First-principles data

Zr7Ca2O16 [No. 148] by DFT-r2SCAN (remark: without LO-TO splitting) → ω_max(Γ) 785 cm⁻¹
Nb2Ta2CaSrO12 [No. 4] by r²SCANh (remark: without LO-TO splitting) → ω_max(Γ) 910 cm⁻¹